{"formula": "Mn2CoBi3S6", "sg": "C2/m", "xc": "HISS", "remark": "doubtful", "energy of mixing from MnBiS2 and CoBiS2 in the R-3m structure [meV/atom]": 12.78}